| crystal | case | theory | remark | d33,f (clamped film, out-of-plane) [pm/V] |
|---|---|---|---|---|
| polar orthorhombic Hf₀.₅Zr₀.₅O₂ with Si substituting for 6.25% of the cations | (111) film at -1% biaxial strain, one quasi-random Hf15Zr15Si2O64 cell, single domain, axis 1 the long one and 3 along the polarization as counted from fluorite | r2SCAN+rVV10 | not checked against measurements | -5.45 |
| zinc-doped Hf₀.₅Zr₀.₅O₂ in the polar Pca2_1 phase, Zn on 3.12% of cation sites with compensating V_O on 1.56% of O sites | (001) film at 0% biaxial strain, one quasi-random Zr16Hf15ZnO63 cell, single domain, axis 1 the long one and 3 along the polarization as counted from fluorite | DFT-r2SCAN | not checked against measurements | -3.18 |
| polar orthorhombic (Pca21) HfO₂ with Al on 6.25% of the cation sites and Ta on 6.25% of the cation sites | (001) film at -2% biaxial strain, one quasi-random Hf28Al2Ta2O64 cell, single domain, axis 1 the long one and 3 along the polarization as counted from fluorite | DFT-PBEsol | not checked against measurements | -2.00 |
| wurtzite GaN with Gd on 16.7% of the cation sites | (0001) film at -2% biaxial strain, one quasi-random Ga40Gd8N48 cell, single domain | DFT-PBEsol | the same calculation in r2SCAN+rVV10 missed its lab check | 2.42 |
| polar orthorhombic (Pca21) Hf0.5Zr0.5O2 with Ga on 12.5% of the cation sites and compensating vacancies on 3.12% of the O sites | (001) film at -2% biaxial strain, one quasi-random Hf14Zr14Ga4O62 cell, single domain, axis 1 the long one and 3 along the polarization as counted from fluorite | DFT-r2SCAN | not checked against measurements | -2.27 |
| polar orthorhombic ZrO₂ with Ti substituting for 6.25% of the cations | (001) film at +3% biaxial strain, one quasi-random Zr30Ti2O64 cell, single domain, axis 1 the long one and 3 along the polarization as counted from fluorite | r2SCAN+rVV10 | not checked against measurements | -11.01 |
| polar orthorhombic (Pca21) ZrO2 with Zn on 3.12% of the cation sites and compensating vacancies on 1.56% of the O sites | (001) film at 0% biaxial strain, one quasi-random Zr31ZnO63 cell, single domain, axis 1 the long one and 3 along the polarization as counted from fluorite | DFT-PBEsol | not checked against measurements | -3.98 |
| B-doped wurtzite GaN with B on 8.33% of cation sites | (0001) film at 0% biaxial strain, one quasi-random Ga44B4N48 cell, single domain | DFT-r2SCAN | the same calculation in r2SCAN+rVV10 missed its lab check | 1.25 |
| wurtzite AlN with Mg on 8.33% of the cation sites and Si on 8.33% of the cation sites | (0001) film at -2% biaxial strain, one quasi-random Al40Mg4Si4N48 cell, single domain | DFT (LDA) | the same calculation in r2SCAN+rVV10 missed its lab check | 3.11 |
| Be-doped wurtzite ZnO with Be on 25% of cation sites | (0001) film at +2% biaxial strain, one quasi-random Zn36Be12O48 cell, single domain | DFT (LDA) | the same calculation in r2SCAN+rVV10 missed its lab check | 6.50 |
| wurtzite AlN with Sc on 33.3% of the cation sites | (0001) film at -2% biaxial strain, one quasi-random Al32Sc16N48 cell, single domain | r2SCAN+rVV10 | not checked against measurements | 6.85 |
| scandium-doped HfO₂ in the polar Pca2_1 phase, Sc on 6.25% of cation sites with compensating V_O on 1.56% of O sites | (111) film at +2% biaxial strain, one quasi-random Hf30Sc2O63 cell, single domain, axis 1 the long one and 3 along the polarization as counted from fluorite | DFT-PBEsol | not checked against measurements | 0.30 |